compound; symmetry; case; functional; E_f [eV]
Al3Ru5Ta2; P-1; neutral Ru monovacancy (V(Ru)) (site 2 of 3), 30-atom cell, from the pure elements; GGA-PBEsol; 2.59
La2MgNi4Sb3; P-4m2; neutral antisite Mg on the Sb sublattice (Mg(Sb)) (5-fold site), 30-atom cell, from the pure elements; r2SCAN meta-GGA; 2.31
AsO6PbPt; P312; neutral Pb interstitial (Pb(i)), 27-atom cell, from the pure elements; MACE-MPA-0 (machine-learned potential); 0.01
N4Ti3Zr5; Pmm2; neutral antisite Ti on the Zr sublattice (Ti(Zr)) (site 3 of 4), 36-atom cell, from the pure elements; GGA-PBEsol; -0.14